Compound  Space group  Method  Remark  ΔH_mix relative to CoSnF6 (R-3) and CoSnCl6 (R-3) [meV atom⁻¹]
triclinic SnCoCl5F  P1  DFT-HSE06  doubtful: it includes the strain energy of another functional's geometry  35.68